Computed values

[r2SCAN+U] BiCrTeO6 (P-31c), at 600 K: 100 × F_cubic/F_harmonic at classical thermal displacements = 19, percentage contribution of four-phonon processes to the scattering of heat-carrying phonons = 14, 100 × κC/(κP + κC) = 16
[r2SCAN+rVV10] Ba3MnUS6 (R-3c): net spin moment = 0.00 Bohr magnetons per atom
[r2SCAN+rVV10 and HSE06] NbSeI (R3m) (remark: signs depend on the cell's orientation): piezoelectric coefficient e15 = -0.05 C m⁻², piezoelectric coefficient e22 = 0.00 C m⁻², piezoelectric coefficient e31 = 0.00 C m⁻², piezoelectric coefficient e33 = -0.09 C m⁻²
[r2SCAN with spin–orbit coupling] SrGeSe2 (Pmc21), conduction-band electrons (remark: The undoped crystal's own electrons and holes change the coefficient by 10 μV/K or more up to 10¹⁸ per cm³ at 900 K, and the second set's often at heavier doping and lower temperature too. Those values hang on the gap, and on giving electrons and holes the same relaxation time. r2SCAN usually makes a gap too narrow. HSE06 gives these bands a gap of 1.07 eV): peak τ-scaled power factor σS²/τ at 300 K = 3.9 ×10¹⁰ W/(m K² s), peak τ-scaled power factor σS²/τ at 600 K = 13 ×10¹⁰ W/(m K² s), peak τ-scaled power factor σS²/τ at 900 K = 25 ×10¹⁰ W/(m K² s)
[r2SCAN with spin–orbit coupling] H-phase Ti2CS (remark: The undoped crystal's own electrons and holes change the coefficient by 10 μV/K or more up to 10²¹ per cm³ at 300 K, up to 10²¹ at 600 K and up to 10²¹ at 900 K, and the second set's often at heavier doping and lower temperature too. Those values, of which some even have their sign reversed, hang on the overlap, and on giving electrons and holes the same relaxation time. r2SCAN can close a real gap): thermopower S (undoped, T = 300 K) = -23 μV/K, thermopower S (undoped, T = 600 K) = -29 μV/K, thermopower S (undoped, T = 900 K) = -28 μV/K
[HSE06 with spin–orbit coupling] Y2Hf2O5Se2 (I4/mmm), conduction-band electrons: Seebeck coefficient (1e+18 cm⁻³ doping, 900 K) = -626 μV/K, Seebeck coefficient (1e+19 cm⁻³ doping, 900 K) = -429 μV/K, Seebeck coefficient (1e+20 cm⁻³ doping, 900 K) = -241 μV/K, Seebeck coefficient (1e+21 cm⁻³ doping, 900 K) = -88 μV/K
[r2SCAN] LuY15O24 (C2), at a temperature of 600 K: 100 × F_cubic/F_harmonic at classical thermal displacements = 20, percentage contribution of four-phonon processes to the scattering of heat-carrying phonons = 4, 100 × κC/(κP + κC) = 16
[r2SCAN+rVV10] Ba3YScS6 (R-3c): volume = 26.4 Å³ per atom
[r2SCAN] Ca2SeS (R-3m), at 600 K: κL along a = 4.6 W/m-K, κ_lat (b axis) = 4.6 W/m-K, c-axis lattice thermal conductivity = 4.5 W/m-K
[r2SCAN] Sr2FeH6 (Fm-3m), at a temperature of 300 K: median mean free path (MFP) of heat-conducting phonons = 73 nm, median phonon group velocity (heat-carrying modes) = 3.0 km s⁻¹, median relaxation time τ of the heat carriers = 23 ps
[r2SCAN+U] Sr2ScMoO6 (P21/c): average second-order on-site IFC of Sr atoms = 99 N/m, average second-order on-site IFC of Sc atoms = 262 N/m, average second-order on-site IFC of Mo atoms = 502 N/m, average second-order on-site IFC of O atoms = 176 N/m
[r2SCAN] Bi4Ti3O12 (Pc): Bi phonon band center = 96 cm⁻¹, Ti phonon band center = 320 cm⁻¹, O phonon band center = 389 cm⁻¹
[HSE06 with spin–orbit coupling] scheelite ScVO4, conduction-band electrons: Seebeck coefficient (1e+18 cm⁻³ doping, 600 K) = -840 μV/K, Seebeck coefficient (1e+19 cm⁻³ doping, 600 K) = -641 μV/K, Seebeck coefficient (1e+20 cm⁻³ doping, 600 K) = -443 μV/K, Seebeck coefficient (1e+21 cm⁻³ doping, 600 K) = -248 μV/K
[r2SCAN] Pb2(SeO4)F2 (C2/c): single-axis rms displacement u_rms (Pb, 0 K) = 0.038 angstrom, single-axis rms displacement u_rms (Se, 0 K) = 0.040 angstrom, single-axis rms displacement u_rms (O, 0 K) = 0.068 angstrom, single-axis rms displacement u_rms (F, 0 K) = 0.073 angstrom
[r2SCAN] Na2ZrSe3 (C2/m): Fröhlich α (electrons) = 1.87, electron polaron binding energy = 56 meV, polaron-renormalized electron effective mass = 1.0 m0, hole polaron coupling constant (Froehlich alpha) = 1.82, binding energy E_pol of a hole polaron = 54 meV, m_pol (holes) = 0.85 m0
[r2SCAN+U+rVV10 and HSE06] NiCo3O8 (R-3m): frequency of the most intense IR-active phonon = 606 cm⁻¹, maximum IR mode intensity = 7731 km/mol, infrared intensity sum = 8407 km/mol, maximum polar LO phonon wavenumber = 726 cm⁻¹